First-principles data

| compound | case | theory | remark | exit angle of the reflected Br (from the normal) [degrees] | scattering angle of the reflected Br (from its incident direction) [degrees] |
|---|---|---|---|---|---|
| monoclinic-phase HfO$_2$(-111) without adsorbates | one impact of a neutral 25 eV Br atom, θ$_i$ = 0°, aimed at a spot 0.1 Å from the highest-lying Hf atom, trajectory line 1.69 Å from O lying at the top and 0.10 Å from Hf lying 0.9 Å below the top, T = 0 K | r²SCAN molecular dynamics | not checked against measurements; one trajectory, not a mean | 14 | 166 |